{"formula": "fluorinated (001) surface of monoclinic HfO₂ with a bridging F coverage of 7.6 nm⁻²", "case": "surface O atom (bonded to 2 Hf, and to Si of the adsorbate; 0.1 Å below the adsorbate-free surface's top heavy atom) beside reacted trisilylamine (split into H6NSi2 (on Hf) and SiH3 (on O)), adsorption density 0.95 nm⁻²", "xc": "PBEsol ΔSCF on r2SCAN+rVV10 geometries", "remark": "its lab check passed, but had no case like this; one of several forms of this termination; the surface is metastable, as it has a lower form; other products may be lower", "EB(O 1s) (adsorbate-free surface E_vac = 0, calibrated to one experimental line) [eV]": 537.55, "ΔEB(O 1s) relative to the substrate line [eV]": 1.03}